Computed values

Q: What does DFT-PBEsol give for Ba2O6OsRh in R-3?
A: The magnetic moment is 0.26 μB per atom.

Q: What does r2SCAN+SOC give for CuTiGe in P63mc?
A: The DOS within ~0.4 eV of E_F is 0.471 states/eV per atom.

Task: estimate the rVV10 result for a nanosheet of Bi2I2STe in Pm (1-layer-thick film).
Answer: cleavage energy E_cl 0.29 J m⁻²

Q: What does DFT (r2SCAN) give for the AsNiPZr2 (11-20) surface in P63/mmc (3.8 Å thick layer)?
A: The E_vac − E_F is 4.14 eV.

Q: What does HSE12s give for the Ga2InRhSc4 (10-10) surface in R-3m (6.8 Å thick layer)?
A: The E_vac − E_F is 3.52 eV.

Q: What does PET-OMAD-S (machine-learned potential) give for Ta_Nb in BiNb2Pd9 in P4/mmm (on 1 of 4 sublattice sites)?
A: The substitutional energy is -0.32 eV.

Task: estimate the PET-OMat-S (machine-learned potential) result for CuGeNi2O6 in R3.
Answer: bulk modulus K 172 GPa

Q: What does DFT-PBEsol give for Ge_As in AlAs in P42/mnm (on 1 of 16 sublattice sites)?
A: The substitutional energy is 1.81 eV.